Calculated properties

| Crystal | Symmetry | System | Method | First-inflection energy of the fluorine K absorption edge with a full 1s core hole [eV] | Position of the first F K-edge XANES peak (full core hole) [eV] | Full-core-hole (FCH) F 1s photoabsorption cross section at the lowest-energy peak [Mb] | Position of the most intense feature in the fluorine K-edge spectrum calculated with a full 1s hole [eV] |
|---|---|---|---|---|---|---|---|
| trigonal RbLiPbF₆ | P3̄1c | element: F, hole: whole | r2SCAN, with a whole hole | 683.5 | 683.9 | 0.356 | 694.2 |